Simulation summary

Compound, Symmetry, Method, Result
tetragonal Al2La3Mg, "P4/mmm, tetragonal", r²SCAN, density 4.72 g/cm³; energy above competing phases 58 meV/atom; cohesive energy 3.74 eV/atom; states at Fermi level 0.69 per eV per atom
MnNi4, I4/m, revTPSS, density 8.91 g/cm³; states at Fermi level 0.98 per eV per atom
monoclinic MoO32Y15, "Cm, monoclinic", r²SCAN, density 5.24 g/cm³; energy above competing phases 97 meV/atom; cohesive energy 6.43 eV/atom
Ba24Sr11GaO36, Pm, r²SCAN0, density 5.75 g/cm³; energy above competing phases 50 meV/atom
rhombohedral Fe5Ge2, "R-3m, rhombohedral", r²SCAN, density 8.12 g/cm³; energy above competing phases 81 meV/atom; cohesive energy 4.43 eV/atom; states at Fermi level 0.47 per eV per atom
monoclinic Li60O60PTa11, "C2/m, monoclinic", r²SCAN, density 4.48 g/cm³; energy above competing phases 29 meV/atom; cohesive energy 5.17 eV/atom
tetragonal BeCu2S4Sn, "I-42m, tetragonal", r²SCAN, density 4.34 g/cm³; energy above competing phases 26 meV/atom; cohesive energy 3.93 eV/atom
monoclinic AgHgSe3Tl, "Cm, monoclinic", HSE06, density 7.05 g/cm³; energy above competing phases 7 meV/atom
RhPd2, I4/mmm, r²SCAN, density 11.86 g/cm³; energy above competing phases 49 meV/atom; cohesive energy 4.49 eV/atom; states at Fermi level 0.75 per eV per atom
orthorhombic BaC2N4Zn, "Pbca, orthorhombic", r²SCAN, density 3.84 g/cm³; energy above competing phases -40 meV/atom; cohesive energy 5.32 eV/atom
Li2CdGeO4, Pmn21, r²SCAN+rVV10, density 4.77 g/cm³; energy above competing phases -2 meV/atom; cohesive energy 4.47 eV/atom
tetragonal Ga2GdIr2, "P4/nmm, tetragonal", r²SCAN, density 12.50 g/cm³; energy above competing phases 1 meV/atom; cohesive energy 5.58 eV/atom; states at Fermi level 0.43 per eV per atom